Computed values

Sc₂SnSe₂S₂ in Cm, no. 8 by SOGGA -> energy of mixing from Sc2SnSe4 and Sc2SnS4 in the C2/m structure 0.081 meV/atom